DFT results

A surface O atom (bonded to Hf, and to Zr of the adsorbate; accepting an H bond from O; level with the adsorbate-free surface's top heavy atom) beside the adsorbed product of the step O-H* + Zr(NMe2)4 → O-Zr(NMe2)3* + HNMe2 on hydroxylated monoclinic HfO2 (-111) facet with 2.3 terminal OH and 2.3 μ-OH groups per nm² (θ = 0.76 nm⁻²) was studied in PBEsol ΔSCF on r2SCAN+rVV10 geometries (remark: its lab check passed, but had no case like this; the product may have lower forms), where its core-level O 1s binding energy (from the vacuum level of the adsorbate-free surface, calibrated to one measured line) equals 535.08 eV and its core-level O 1s binding-energy shift (relative to the substrate's own line) equals -0.27 eV.

An O atom (in C2HF3O2; bonded to C, and to Si of the surface) of reacted CF3COOH (turned into C3H4F3O2 (with CH3 from the slab, on Si)) on SiO2(101) (α-cristobalite, OSiMe3: 2.4 nm⁻², OH: 2.4 nm⁻²) (θ = 0.61 nm⁻²) was studied in HSE06 ΔSCF on r2SCAN+rVV10 geometries (remark: its lab check passed, but had no case like this; one of several forms of this termination; other products may be lower), where its core-level O 1s binding energy (from the vacuum level of the adsorbate-free surface, calibrated to one measured line) equals 537.11 eV and its core-level O 1s binding-energy shift (relative to the substrate's own line) equals -0.12 eV.

A surface O atom (bonded to 2 Al, and to Si of the adsorbate; 0.4 Å above the adsorbate-free surface's top heavy atom) beside reacted SiMe3(OH) (split into C2H7OSi (on Al and O) and CH3 (on Al)) on clean α-Al2O3(0001) (θ = 0.73 nm⁻²) was studied in PBEsol ΔSCF on r2SCAN+rVV10 geometries (remark: its lab check passed, but had no case like this; other products may be lower), where its core-level O 1s binding energy (from the vacuum level of the adsorbate-free surface, calibrated to one measured line) equals 536.81 eV and its core-level O 1s binding-energy shift (relative to the substrate's own line) equals 1.35 eV.